Calculated properties

Formula, System, Theory, Remark, Bader charge on Se at the site of attack [e], net Bader charge on the departing Se [e], Bader effective charge of the S atom originating from the molecule [e], Bader effective charge of the H atom that undergoes transfer [e]
amorphous phase of GeSe2, "reaction Se-Se + H2S → Se-SH + H-Se of one molecule with one Se-Se bond, at one 2.36 Å bond picked as typical, with the attacked Se bonded to 1 Ge and 1 Se, and the leaving Se to 1 Se and 1 Ge at an angle of 101° to the bond, at the transition state", r²SCAN+rVV10, a learned potential made the glass; other bonds change too; the highest of 2 saddles; a higher saddle may lie on the way, -0.19, 0.12, -0.27, 0.01